First-principles data

Zn2Cu (P4/nmm, #129), -2.4% (001) biaxial strain | DFT (r2SCAN) | DOS within ~0.2 eV of E_F 0.207 states/eV per atom | strain-induced change in total energy 0.868 meV/atom | mean biaxial stress (tension positive) 0.073 GPa
Sc3GaO (Pmmm, #47) | optB88-vdW | DOS within ~0.2 eV of E_F 0.556 states/eV per atom
HfPt2Si2 (I4/mmm, #139) | TM | DOS within ~0.2 eV of E_F 0.579 states/eV per atom
Cu2VS4 (P-42m, #111), +2.4% (001) biaxial strain | rVV10 | DOS within ~0.2 eV of E_F 0.807 states/eV per atom | strain-induced change in total energy 7.369 meV/atom | mean biaxial stress (tension positive) 2.164 GPa
Sc3Zn2Ga (P-3m1) | DFT (r2SCAN) | DOS within ~0.2 eV of E_F 0.678 states/eV per atom
ordered Hf0.5Ti1.5P (I4mm, #107) | TM | DOS within ~0.2 eV of E_F 0.539 states/eV per atom
MnFeO3 (R3, #146) | DFT (PBEsol) (remark: doubtful) | DOS within ~0.2 eV of E_F 0.685 states/eV per atom
BaCrNiAs2 (I-4m2, #119), (100) plane strained biaxially by +3.6%, remaining dimensions unchanged | r2SCAN+rVV10 (remark: doubtful) | DOS within ~0.2 eV of E_F 0.377 states/eV per atom | degree of spin polarisation around E_F 96.11 % | highest spin moment of any atom 2.974 μ_B | strain-induced change in total energy 25.42 meV/atom | mean biaxial stress (tension positive) 5.020 GPa
LaPtGe3 (I4mm), -1.5% uniaxial strain along [001] | hybrid DFT (HSE06) | DOS within ~0.2 eV of E_F 0.212 states/eV per atom | strain-induced change in total energy 1.898 meV/atom | tension-positive uniaxial stress -2.002 GPa
CsCl-type AuMg | OFR2 | DOS within ~0.2 eV of E_F 0.279 states/eV per atom | ⟨v_F⟩ 13.44 10⁵ m/s
ZrTaSi (Imma, #74) | DFT (r2SCAN) | DOS within ~0.2 eV of E_F 0.654 states/eV per atom | directionally averaged bare plasma frequency 4.091 eV | ρ × λ (directional average) 13.43 10⁻¹⁶ Ω m²
RuCuZn (P4/nmm), on the lattice of RuCuAl | LAK | DOS within ~0.2 eV of E_F 0.256 states/eV per atom
Sc4PdNi2Cu (R-3m, #166), under +4.5% shear between [0001] and [1-100] | DFT (LDA) | DOS within ~0.2 eV of E_F 0.700 states/eV per atom
ordered Sn0.3Si0.7 (I-4m2, #119) | DFT (PBEsol) (remark: doubtful: the average over energy may be far from the value at the Fermi level itself, and can even change the other way) | DOS within ~0.2 eV of E_F 0.148 states/eV per atom
MgLu3Y2 (P4/mmm, #123), at the lattice parameters of MgLa3Y2 | DFT (PBEsol) | DOS within ~0.2 eV of E_F 1.581 states/eV per atom
HfNiSi (P4/nmm, #129) | hybrid DFT (HSE06) | DOS within ~0.2 eV of E_F 0.335 states/eV per atom | isotropic shear modulus μ (Hill approximation) 94.32 GPa | VRH Young's modulus 239.3 GPa | elastic stiffness constant C11 273.5 GPa | elastic stiffness constant C12 96.45 GPa | elastic stiffness constant C13 122.6 GPa
Sc2CAs (P63/mmc, #194) | DFT (PBEsol) | DOS within ~0.2 eV of E_F 0.250 states/eV per atom | isotropic shear modulus μ (Hill approximation) 68.09 GPa | VRH Young's modulus 171.8 GPa | elastic stiffness constant C11 195.7 GPa | elastic stiffness constant C12 86.14 GPa | elastic stiffness constant C13 72.14 GPa
Sc2Au4Cu2B (I4/mmm, #139) | hybrid DFT (HSE06) | DOS within ~0.2 eV of E_F 0.349 states/eV per atom
Sc4NbTe4 (C2/m, #12) | DFT (PBEsol) | DOS within ~0.2 eV of E_F 0.825 states/eV per atom
palladium diantimonide (Pnnm, #58), -1.2% strain applied along the [010] axis | vdW-DF3-opt2 | DOS within ~0.2 eV of E_F 0.389 states/eV per atom | strain-induced change in total energy 1.308 meV/atom | tension-positive uniaxial stress -1.539 GPa
Mg2ZrLi (P4/mmm, #123) | DFT (PBEsol) | DOS within ~0.2 eV of E_F 0.766 states/eV per atom | ⟨v_F⟩ 4.130 10⁵ m/s | isotropic shear modulus μ (Hill approximation) 20.92 GPa | VRH Young's modulus 53.01 GPa | elastic stiffness constant C11 60.37 GPa | elastic stiffness constant C12 39.43 GPa
Y2GaC (R-3m) | hybrid DFT (HSE06) | DOS within ~0.2 eV of E_F 0.467 states/eV per atom | ⟨v_F⟩ 3.941 10⁵ m/s
Hf3ZrN3 (R3m, #160) | HSEsol | DOS within ~0.2 eV of E_F 0.449 states/eV per atom
L12 Ag3In | r2SCAN+SOC | DOS within ~0.2 eV of E_F 0.289 states/eV per atom | ⟨v_F⟩ 12.59 10⁵ m/s
Sn2Ge4SiC (Fmm2, #42), +2.4% strain applied along the [001] axis | hybrid DFT (HSE06) | DOS within ~0.2 eV of E_F 0.011 states/eV per atom | strain-induced change in total energy 4.186 meV/atom | tension-positive uniaxial stress 2.579 GPa
Ti2NAs (P63/mmc, #194), at the lattice parameters of Ti2NP | hybrid DFT (HSE06) | DOS within ~0.2 eV of E_F 0.253 states/eV per atom
SrCoSi6 (P4/mmm), on the lattice of SrCoAl6 | vdW-DF2 (remark: doubtful: a control may not isolate what it is meant to, or may not be quite as described) | DOS within ~0.2 eV of E_F 0.356 states/eV per atom
VRh2 (Cmcm, #63) | hybrid DFT (HSE06) | DOS within ~0.2 eV of E_F 0.632 states/eV per atom
Ni2CuAl (I4/mmm) | mBEEF | DOS within ~0.2 eV of E_F 0.307 states/eV per atom | ⟨v_F⟩ 7.063 10⁵ m/s
Ru3Ni (Pmm2, #25) | DFT (PBEsol) | DOS within ~0.2 eV of E_F 0.999 states/eV per atom | ⟨v_F⟩ 3.576 10⁵ m/s | isotropic shear modulus μ (Hill approximation) 153.2 GPa | VRH Young's modulus 395.9 GPa | directionally averaged bare plasma frequency 5.970 eV | ρ × λ (directional average) 6.265 10⁻¹⁶ Ω m²
Sc2YAlN4 (P4mm, #99), at the lattice parameters of Sc2InAlN4 | DFT (PBEsol) | DOS within ~0.2 eV of E_F 0.023 states/eV per atom
MgHg3RhNi (C2/m, #12) | optB88-vdW | DOS within ~0.2 eV of E_F 0.446 states/eV per atom